Computed values

compound & case & functional & remark & result \\
\hline
gaseous Co(C2H4) & name: (ethylene)cobalt & CCSD(T)//ωB97X-D3(BJ) & not checked against measurements; a ground state's spin is unsure & IE_v 6.16 eV; adiabatic ionization energy (AIE) 6.21 eV; VEA 0.52 eV; adiabatic electron affinity (EA_a) 0.56 eV; anion vertical electron detachment energy (VEDE) 0.57 eV \\
gaseous TaBr4 & name: tantalum tetrabromide & ωB97M-V//ωB97X-D3(BJ) & not checked against measurements & IE_v 7.38 eV; adiabatic ionization energy (AIE) 7.06 eV; VEA 1.94 eV; adiabatic electron affinity (EA_a) 2.22 eV; anion vertical electron detachment energy (VEDE) 2.54 eV \\
gaseous Hdmamp & name: 1-dimethylamino-2-methyl-2-propanol & ωB97M-V//ωB97X-D3(BJ) & - & IE_v 8.52 eV; adiabatic ionization energy (AIE) 7.44 eV \\
gaseous InMe(acac) & name: (acetylacetonato)(methyl)indium & B2GP-PLYP-D3(BJ)//ωB97X-D3(BJ) & not checked against measurements & IE_v 6.87 eV; adiabatic ionization energy (AIE) 5.74 eV; VEA 0.92 eV; adiabatic electron affinity (EA_a) 1.55 eV; anion vertical electron detachment energy (VEDE) 2.13 eV \\
gaseous CoCp(PH3) & name: (cyclopentadienyl)(phosphine)cobalt & B2GP-PLYP-D3(BJ)//ωB97X-D3(BJ) & not checked against measurements & IE_v 6.98 eV; adiabatic ionization energy (AIE) 6.78 eV \\
gaseous BF3(OMe2) & name: (dimethyl ether)trifluoroboron & PBE0-D3(BJ)//ωB97X-D3(BJ) & not checked against measurements & IE_v 11.92 eV; adiabatic ionization energy (cation is a weakly bound complex of fragments) 9.98 eV; adiabatic electron affinity (anion is a weakly bound complex of fragments) 0.96 eV; VDE of the anion (dissociated into weakly bound fragments) 5.01 eV \\
gaseous Nb(NtBu)Br3 & name: tribromo(tert-butylimido)niobium & r2SCAN-D4//ωB97X-D3(BJ) & not checked against measurements & IE_v 9.13 eV; adiabatic ionization energy (AIE) 8.79 eV; VEA 1.16 eV; adiabatic electron affinity (EA_a) 1.70 eV; anion vertical electron detachment energy (VEDE) 2.01 eV \\
gaseous SnBr3 & name: tin tribromide & CCSD(T)//ωB97X-D3(BJ) & not checked against measurements & IE_v 8.99 eV; adiabatic ionization energy (AIE) 8.22 eV; VEA 3.35 eV; adiabatic electron affinity (EA_a) 4.07 eV; anion vertical electron detachment energy (VEDE) 4.45 eV \\
gaseous ZnFI & name: fluoroiodozinc & CCSD(T)//ωB97X-D3(BJ) & - & IE_v 10.22 eV \\
gaseous GaMe2Cl & name: chlorodimethylgallium & PBE0-D3(BJ)//ωB97X-D3(BJ) & - & IE_v 9.78 eV \\
gaseous PdOF & name: fluorooxopalladium & ωB97M-V//ωB97X-D3(BJ) & not checked against measurements & IE_v 11.16 eV; adiabatic ionization energy (AIE) 11.05 eV; VEA 2.90 eV; adiabatic electron affinity (EA_a) 2.98 eV; anion vertical electron detachment energy (VEDE) 3.06 eV \\
gaseous SnCl3(NCO) & name: trichloro(isocyanato)tin & B2GP-PLYP-D3(BJ)//ωB97X-D3(BJ) & not checked against measurements & IE_v 11.59 eV; adiabatic ionization energy (AIE) 10.93 eV; VEA 1.25 eV; adiabatic electron affinity (EA_a) 2.54 eV; anion vertical electron detachment energy (VEDE) 3.87 eV \\
gaseous Lu(OH)3 & name: trihydroxolutetium & CCSD(T)//ωB97X-D3(BJ) & not checked against measurements & IE_v 10.74 eV; adiabatic ionization energy (AIE) 10.00 eV; VEA 0.17 eV; adiabatic electron affinity (EA_a) 0.47 eV; anion vertical electron detachment energy (VEDE) 0.69 eV \\
gaseous BF(NH2)2 & name: diaminofluoroborane & r2SCAN-D4//ωB97X-D3(BJ) & this method's mean absolute error is over its lab check's limit & IE_v 9.38 eV \\
gaseous IrCp2 & name: bis(cyclopentadienyl)iridium & r2SCAN-D4//ωB97X-D3(BJ) & not checked against measurements & IE_v 4.54 eV; adiabatic ionization energy (AIE) 4.10 eV; adiabatic electron affinity (EA_a) 0.51 eV; anion vertical electron detachment energy (VEDE) 1.19 eV \\
gaseous AgH & name: silver monohydride & CCSD(T)//ωB97X-D3(BJ) & not checked against measurements & IE_v 9.37 eV; adiabatic ionization energy (AIE) 9.33 eV; VEA 0.50 eV; adiabatic electron affinity (EA_a) 0.54 eV; anion vertical electron detachment energy (VEDE) 0.57 eV \\
gaseous FeCl2(CO)4 & name: tetracarbonyldichloroiron & B2GP-PLYP-D3(BJ)//ωB97X-D3(BJ) & not checked against measurements & IE_v 9.09 eV; adiabatic ionization energy (AIE) 9.03 eV; adiabatic electron affinity (EA_a) 2.64 eV; anion vertical electron detachment energy (VEDE) 3.50 eV \\
gaseous Ru(CO)4(OH2) & name: aquatetracarbonylruthenium & ωB97M-V//ωB97X-D3(BJ) & not checked against measurements & IE_v 7.81 eV; adiabatic ionization energy (AIE) 6.73 eV; VEA 0.58 eV; adiabatic electron affinity (anion is a weakly bound complex of fragments) 1.69 eV; VDE of the anion (dissociated into weakly bound fragments) 3.03 eV \\
gaseous PdH(acac) & name: (acetylacetonato)hydridopalladium & ωB97M-V//ωB97X-D3(BJ) & not checked against measurements & IE_v 8.46 eV; adiabatic ionization energy (AIE) including structural rearrangement of the cation 6.46 eV; VEA 1.12 eV; adiabatic electron affinity (EA_a) 1.71 eV; anion vertical electron detachment energy (VEDE) 2.25 eV \\
gaseous WH2F3 & name: trifluorodihydridotungsten & CCSD(T)//ωB97X-D3(BJ) & not checked against measurements & IE_v 8.90 eV; adiabatic ionization energy (AIE) 8.60 eV; VEA 0.87 eV \\
gaseous CuO & name: copper monoxide & ωB97M-V//ωB97X-D3(BJ) & not checked against measurements & IE_v 9.28 eV \\
gaseous AlH2(OtBu) & name: (tert-butoxo)dihydridoaluminium & B2GP-PLYP-D3(BJ)//ωB97X-D3(BJ) & not checked against measurements & IE_v 10.17 eV; adiabatic ionization energy (AIE) 9.32 eV \\
gaseous AlHF & name: fluorohydridoaluminium & PBE0-D3(BJ)//ωB97X-D3(BJ) & not checked against measurements & IE_v 8.64 eV; VEA 0.95 eV; adiabatic electron affinity (EA_a) 1.23 eV; anion vertical electron detachment energy (VEDE) 1.45 eV \\
gaseous GaCl(NH2) & name: amidochlorogallium & CCSD(T)//ωB97X-D3(BJ) & not checked against measurements & IE_v 8.72 eV; adiabatic ionization energy (AIE) 7.46 eV; VEA 1.76 eV; adiabatic electron affinity (EA_a) 2.32 eV; anion vertical electron detachment energy (VEDE) 2.93 eV \\